Simulation summary

1. monoclinic Pt6Cu5In (C2/m, monoclinic): r2SCAN meta-GGA total magnetic moment per atom 0.00 μ_B/atom
2. triclinic Bi8NiSi7O28 (P1, triclinic): r2SCAN meta-GGA volume 13.6 Å³/atom
3. Bi2SnTe4 (R-3m), (0001) surface: RPBE RPBE adsorption energy of H 1.32 eV
4. tetragonal Zr4FeZn3 (P4/mmm, tetragonal): r2SCAN meta-GGA density 7.14 g cm⁻³, energy relative to competing phases 25 meV atom⁻¹, energy of cohesion 4.23 eV per atom, density of states at the Fermi energy 0.49 per eV per atom
5. triclinic DyMo4Tc2Se8 (P-1, triclinic): r2SCAN meta-GGA shear modulus G 42 GPa, Young's modulus E 107 GPa
6. monoclinic Rb2Hg3Br8 (C2/m, monoclinic): r2SCAN+rVV10 shear modulus G 5 GPa, Young's modulus E 13 GPa
7. Hf3Rh4 (R-3), (14-50) surface: r2SCAN meta-GGA surface energy σ 1.93 J m⁻²
8. VS5 (C2/c): r2SCAN+rVV10 volume 19.9 Å³/atom